Calculated properties

r²SCAN predicts that Ga$_3$PtY$_4$ (Pmm2) has a reflectance (450 nm) of 38 %, a reflectance (550 nm) of 49 %, a reflectance (633 nm) of 53 % and a reflectance (650 nm) of 52 %.
r²SCAN gives AlMg$_3$ (Imm2) a reflectance (450 nm) of 89 %, a reflectance (550 nm) of 88 %, a reflectance (633 nm) of 88 % and a reflectance (650 nm) of 88 %.
r²SCAN predicts that Mg2PdZn5 (I4/mmm) has a reflectance (450 nm) of 76 %, a reflectance (550 nm) of 80 %, a reflectance (633 nm) of 81 % and a reflectance (650 nm) of 81 %.
r²SCAN predicts that Ag$_2$Mg$_5$La (Immm) has a reflectance (450 nm) of 59 %, a reflectance (550 nm) of 68 %, a reflectance (633 nm) of 75 % and a reflectance (650 nm) of 76 %.
r²SCAN predicts that ZnPd$_9$Nb$_2$ (P4/mmm) has a reflectance (450 nm) of 59 %, a reflectance (550 nm) of 63 %, a reflectance (633 nm) of 64 % and a reflectance (650 nm) of 64 %.
r²SCAN gives Rh2ZnIn (Fm-3m) a reflectance (450 nm) of 51 %, a reflectance (550 nm) of 54 %, a reflectance (633 nm) of 53 % and a reflectance (650 nm) of 52 %.
r²SCAN predicts that AlAuZr (P-62m) has a reflectance (450 nm) of 57 %, a reflectance (550 nm) of 50 %, a reflectance (633 nm) of 53 % and a reflectance (650 nm) of 53 %.
r2SCAN+rVV10 gives ScBaSb (I4/mmm) a reflectance (450 nm) of 33 %, a reflectance (550 nm) of 36 %, a reflectance (633 nm) of 34 % and a reflectance (650 nm) of 32 %.
r²SCAN gives CuCoSc$_2$ (Fm-3m) a reflectance (450 nm) of 40 %, a reflectance (550 nm) of 53 %, a reflectance (633 nm) of 53 % and a reflectance (650 nm) of 53 %.
r²SCAN predicts that Pt$_2$CaLiSi$_2$ (P-3m1) has a reflectance (450 nm) of 59 %, a reflectance (550 nm) of 69 %, a reflectance (633 nm) of 67 % and a reflectance (650 nm) of 66 %.
r²SCAN gives Cd$_4$ZrMg$_3$ (P4/mmm) a reflectance (450 nm) of 56 %, a reflectance (550 nm) of 59 %, a reflectance (633 nm) of 61 % and a reflectance (650 nm) of 62 %.
r²SCAN predicts that GaZn$_3$Ca$_2$ (Cm) has a reflectance (450 nm) of 60 %, a reflectance (550 nm) of 68 %, a reflectance (633 nm) of 63 % and a reflectance (650 nm) of 61 %.
r²SCAN gives In$_3$Mg$_2$Ba (Cmcm) a reflectance (450 nm) of 67 %, a reflectance (550 nm) of 67 %, a reflectance (633 nm) of 66 % and a reflectance (650 nm) of 66 %.
r²SCAN gives SrNiCuSi (P-6m2) a reflectance (450 nm) of 49 %, a reflectance (550 nm) of 46 %, a reflectance (633 nm) of 54 % and a reflectance (650 nm) of 55 %.
r2SCAN+rVV10 predicts that SnLa$_4$SiTe$_2$ (P2/m) has a reflectance (450 nm) of 36 %, a reflectance (550 nm) of 35 %, a reflectance (633 nm) of 33 % and a reflectance (650 nm) of 33 %.
r²SCAN gives Ru$_3$Co (P-6m2) a reflectance (450 nm) of 71 %, a reflectance (550 nm) of 73 %, a reflectance (633 nm) of 72 % and a reflectance (650 nm) of 72 %.
r²SCAN gives SrPdIn5 (P4/mmm) a reflectance (450 nm) of 71 %, a reflectance (550 nm) of 72 %, a reflectance (633 nm) of 75 % and a reflectance (650 nm) of 75 %.
r²SCAN gives HfZrTiPd4P4 (Pm) a reflectance (450 nm) of 47 %, a reflectance (550 nm) of 51 %, a reflectance (633 nm) of 53 % and a reflectance (650 nm) of 53 %.
r²SCAN predicts that Ca2LaNi4Al2 (C2/m) has a reflectance (450 nm) of 55 %, a reflectance (550 nm) of 55 %, a reflectance (633 nm) of 57 % and a reflectance (650 nm) of 58 %.
r²SCAN gives Al$_5$Ga$_6$Ag (C2/m) a reflectance (450 nm) of 85 %, a reflectance (550 nm) of 83 %, a reflectance (633 nm) of 81 % and a reflectance (650 nm) of 80 %.
r²SCAN predicts that SnPd$_4$La$_2$P$_3$ (P-4m2) has a reflectance (450 nm) of 42 %, a reflectance (550 nm) of 48 %, a reflectance (633 nm) of 47 % and a reflectance (650 nm) of 47 %.
r²SCAN predicts that ZnCuNi$_2$ (P4/mmm) has a reflectance (450 nm) of 52 %, a reflectance (550 nm) of 60 %, a reflectance (633 nm) of 62 % and a reflectance (650 nm) of 62 %.
r²SCAN predicts that AlGa$_2$BaGe (Imm2) has a reflectance (450 nm) of 61 %, a reflectance (550 nm) of 60 %, a reflectance (633 nm) of 59 % and a reflectance (650 nm) of 59 %.
r²SCAN gives Al$_4$V$_2$Hf (I4/mmm) a reflectance (450 nm) of 47 %, a reflectance (550 nm) of 54 %, a reflectance (633 nm) of 53 % and a reflectance (650 nm) of 53 %.